Simulation summary

Compound, Case, Method, Remark, Mean initial-state O 1s binding-energy shift (relative to the same atoms without the defect) [eV]
InGaZnO4 (amorphous), "13 O atoms (those within 4 Å of the defect) at interstitial H (charge -1; as H on metal; nearest metals Ga at 1.6 Å, Zn at 1.8 Å, Zn at 2.9 Å, Ga at 3.1 Å and Zn at 3.5 Å)", r2SCAN, "not checked against measurements; a learned potential made the glass; usually not the lowest form at this charge; includes a lasting rearrangement of the glass; without the cell's charged background, about 0.2 eV higher per unit of positive charge", -0.07